{"formula": "Sb3Ga3Se6TeS2", "case": "2D slab", "xc": "PBE", "remark": "doubtful: it includes the strain energy of another functional's geometry", "energy of mixing from SbGaSe2Te and SbGaSe2S as such sheets [meV/atom]": -4.448}